Compound	Space group	Case	Theory	Remark	Result
rhombohedral H4GeNCl3	R3, #146	-	DFT-r2SCAN	doubtful: it includes the strain energy of another functional's geometry	enthalpy of formation -0.74 eV/atom
Ti2NbCo6Ni3	R3m	-	SevenNet-l3i5 (machine-learned potential)	-	polycrystalline shear modulus in the Voigt-Reuss-Hill approximation 56.41 GPa; Hill-averaged Young's modulus 153.4 GPa; stiffness matrix element C11 266.6 GPa; stiffness matrix element C12 154.9 GPa; stiffness matrix element C13 130.6 GPa; stiffness matrix element C33 273.8 GPa
monoclinic ordered Mo0.5W0.5Pt2	C2/m, #12	under biaxial strain of +1.6% in the (100) plane	DFT-HSE06	-	DOS near E_F (about ±0.2 eV) 0.461 states/eV per atom
WV2S2Se4	P3m1	spins ferromagnetic	HSE06+D3(BJ)	-	magnetization M 0.22 μB/atom
tetragonal IrCr7	P4/mmm, #123	-	MGGAC	doubtful	DOS near E_F (about ±0.2 eV) 0.442 states/eV per atom; spin polarisation in the vicinity of the Fermi level 50.04 %; highest spin moment of any atom 2.561 Bohr magnetons
trigonal Cd3SSe2	P3m1, #156	uniaxially strained by +2.4% along [0001]	Stillinger-Weber (force field)	-	E(ε) − E(0) 4.493 meV per atom; uniaxial stress σ (positive in tension) 2.248 GPa
orthorhombic ordered Si0.5Ge0.5O2	Cmmm, #65	-	DFT-PBEsol	-	computed smallest direct gap 3.040 eV
trigonal FeTi2F9	P-3m1, #164	-	PBEsol+SOC	-	computed E_gap 0.00 eV